First-principles data

At the PBEsol level, Lu2CrO6 [I-42m] shows a mean atomic volume of 12.7 Å³/atom.

According to TM, hexagonal Al6 Ru1 Zn2 [P-62m, no. 189] has an E_form of -0.17 eV per atom.

At the PBEsol level, tetragonal Al3 Ru4 Ta1 [P4/mmm, no. 123] (remark: without LO-TO splitting) shows a highest phonon wavenumber at q = 0 (without LO–TO splitting) of 352 cm^-1.

At the PBEsol level, rhombohedral Ba1 F6 Sn1 [R-3m, no. 166] shows an E_form of -3.10 eV per atom.

According to AM05, cubic Ru1 Ti1 V2 [F-43m, no. 216] (at 9 GPa) has a N(E) within ~0.2 eV of EF of 1.066 states/eV per atom and a mean Fermi velocity ⟨vF⟩ of 4.034 10⁵ m/s.

At the PBEsol level, orthorhombic Ba3 O7 Sr4 [Immm, no. 71] shows an E_form of -2.69 eV per atom.

According to r2SCAN+rVV10, Ba3PtAu2Sb3 [R32] has a N(E) within ~0.2 eV of EF of 0.209 states/eV per atom.

As measured, unstrained BaBr2 (Pnma) has a refractive index of 1.75 (at 589 nm, 298 K). At the r2SCAN level, hexagonal BaBr2 (+3% uniaxial strain along [1-100]) shows a lowest optical-branch frequency at the BZ center (negative for an imaginary mode) of 37.36 cm^-1, an average electronic part of the relative permittivity of 3.433 and a zero-frequency electronic refractive index (directional average) of 1.853.

According to optPBE-vdW, RbCrF6 [R-3] has a lowest optical-branch frequency at the BZ center (negative for an imaginary mode) of 67.68 cm^-1.

At the HSE06 level, monoclinic Ba1 Mg2 Sb4 Sr3 [Cm, no. 8] shows an E_form of -1.07 eV per atom.

At the HISS+SOC level, trigonal Ag2 La1 Sn2 Sr1 [P-3m1, no. 164] (on the lattice of SrLaAg2Ge2) shows a N(E) within ~0.2 eV of EF of 0.391 states/eV per atom.

According to LDA, K2AuCuSe2 [C2/m] has an average electron effective mass of 0.32 m_0.

According to SOGGA, hexagonal Cs1 Ge2 K1 Pd1 [P-6m2, no. 187] (-1% biaxial strain in the (10-10) plane) has a strain energy of 2.389 meV/atom and an average in-plane stress (tensile positive) of -0.918 GPa.

At the WC level, trigonal N2 Sc3 Sn2 Ti1 [P3m1, no. 156] (remark: doubtful: it includes the strain energy of another functional's geometry) shows an E_form of -1.38 eV per atom.

According to r2SCAN, Cu2TiAs2 [P-3m1] has a mean atomic volume of 16.0 Å³/atom.

As measured, Cu2CdSnSe4 (I-42m) has a = 5.819 Å (tetragonal) and a density of 5.75 g/cm³ (tetragonal). According to r2SCAN, stannite Cu2CdSnSe4 [I-42m, no. 121] has a cell parameter a of 5.852 angstrom, a lattice constant c of 11.47 angstrom, a theoretical density of 5.699 g/cm3, a mean nearest-neighbour distance of 2.471 angstrom and an average bond length from Se to its 4 closest atoms of 2.522 angstrom.